compound  system  theory  remark  (−1/0) defect level above the top of the valence band [eV]  (−1/0) defect level below the bottom of the conduction band [eV]
diamond (C)  Si–vacancy pair (V(C)–Si(C)), net spin 2 μB at charge 0 and 1 μB at charge -1  r²SCAN  this method missed its lab check  1.06  3.29